Computed values

We ran the study of adsorption in BEEF-vdW (on RPBE's structures) on the (001) surface of CsNi₂As₂ in C2/m, monoclinic and found that its σ_BEEF-vdW(ΔE_ads(H)) is 0.09 eV, its σ_BEEF-vdW(ΔE_ads(S)) is 0.16 eV and its BEEF-vdW ensemble standard deviation of E_ads(H) − E_ads(S) is 0.20 eV. We ran DD-r²SCANH with spin-orbit coupling on monoclinic AgSbS₂ in C2/c, monoclinic and found that its difference between the lowest direct and fundamental band gaps (E_dir − Eg) in DD-r2SCANH is 0.18 eV. When a neutral vacant palladium site (VPd) in BaPd₂S₄ in P2₁/m, monoclinic is calculated with r²SCAN+rVV10, the change in total cell magnetization due to one vacancy is 0.00 Bohr magnetons. When Y₃SiS₂ in Immm, orthorhombic is calculated with r2SCAN, the calculated bandgap is 0.00 eV. We ran r2SCAN on Mg2Nb2O7 in C2/m and found that its heat of formation is -2.93 eV per atom. We ran r²SCANh on Ti₇GeNb₈Sb₈O₄₈ in P1, triclinic and found that its heat of formation is -2.58 eV per atom. We ran r²SCAN+U on Ca₈ZnBeFe₆Si₁₆O₄₈ in C2, monoclinic and found that its heat of formation is -2.95 eV per atom. When Sr2AuSb in Fm-3m is calculated with the study of doping limits (r²SCAN+rVV10, against HSE06's band edges), the n-type doping limit (E_CBM − EF) is -0.25 eV and the p-type pinning energy relative to the VBM is 0.24 eV. We ran the study of a defect (r²SCAN, along one configuration coordinate) on phosphorus-site indium (InP) in Cu₃PSe₂S₂ in Pmn2₁, orthorhombic and found that its full width at half height of the defect luminescence band at 300 K is 0.10 eV. When n=2 Ruddlesden-Popper Rb₂SrNb₂O₇ is calculated with r2SCAN, the atomic volume is 15.1 Å³ per atom. We ran r2SCAN on Mn5Sn3 in P63/mcm and found that its atomic volume is 18.2 Å³ per atom. We ran r²SCAN with spin-orbit coupling on BeCdSi₂As₄ in I-4, tetragonal and found that its r²SCAN valence-band split-off gap Δso is 0.292 eV, its spin splitting at the top of the valence band with the r2SCAN meta-GGA is 0.000 meV, its coefficient of the k-linear term in the valence-band-edge spin splitting calculated with r2SCAN is 0.01 eV Å, its Rashba-like share of the spin pattern at the top of the valence band (r2SCAN meta-GGA) is 0.00 % and its r2SCAN spin splitting at the conduction band minimum is 0.000 meV. When PSBr in P2₁/c, monoclinic is calculated with HSE06, the calculated smallest direct band-gap energy Eg,dir is 3.25 eV and the calculated SOC-corrected band gap is 3.17 eV. When Na₂CoGeO₄ in Pmn2₁, orthorhombic is calculated with r²SCAN+U, the net magnetization is 0.00 μ_B/atom. When K₂CuCl₅ in I4mm, tetragonal is calculated with r²SCAN+rVV10, the net magnetization is 0.00 μ_B/atom. When Nd₂ThSi₄ in Immm, orthorhombic is calculated with r2SCAN, the atomic volume is 22.5 Å³ per atom. When a neutral Ag vacancy in Ag2In2TeS3 in C2 is calculated with r²SCAN+rVV10, the change in total cell magnetization due to one vacancy is 0.00 Bohr magnetons. When CsHgTe in C2/m, monoclinic is calculated with r2SCAN, the shear modulus is 4 GPa and the E-modulus is 10 GPa. We ran r2SCAN on FeNiSi in Pnma (no spin) and found that its calculated bandgap is 0.00 eV. We ran r2SCAN on Hf₃₅Al₁₄C₂₁Br in R3, rhombohedral (no spin) and found that its atomic volume is 15.8 Å³ per atom. We ran r²SCAN+rVV10 on wolframite InNbO₄ and found that its ρ is 6.27 g cm⁻³, its decomposition energy (negative if stable) is -58 meV atom⁻¹ and its atomization energy per atom is 6.01 eV per atom. We ran r2SCAN on the (110) surface of NiIrO4 in P2/c and found that its work function Φ is 6.92 eV. When the (0001) surface of SbSiTe3 in R-3 (atoms: as cut, against: water) is calculated with band alignment (HSE06, as a correction to r²SCAN+rVV10), the HSE06 driving force for photocatalytic H₂ evolution at pH 7 is 0.28 eV, the OER driving force of photogenerated holes at pH 7 from HSE06 is -0.80 eV and the lesser of the available HER and OER overpotentials in neutral water at the HSE06 level is -0.80 eV. When Ga2TeS2 in Cc is calculated with DD-r²SCANH with spin-orbit coupling, the calculated bandgap is 1.59 eV.